Calculated properties

PBEsol gives Rb₂ScRuO₆ (#225) a density of states N(E) averaged over approximately E_F ± 0.2 eV of 0.407 states/eV per atom, a G_VRH of 82.71 GPa, an isotropic Young's modulus in the Voigt–Reuss–Hill (VRH) scheme of 207.2 GPa, an elastic stiffness c11 of 261.3 GPa, an elastic stiffness c12 of 78.62 GPa and an elastic stiffness c44 of 77.41 GPa.
SevenNet-0 (machine-learned potential) gives Ti₃PbO (#221) a G_VRH of 47.20 GPa, an isotropic Young's modulus in the Voigt–Reuss–Hill (VRH) scheme of 130.6 GPa, an elastic stiffness c11 of 229.9 GPa, an elastic stiffness c12 of 164.3 GPa, an elastic stiffness c44 of 60.24 GPa and a ν_H of 0.383.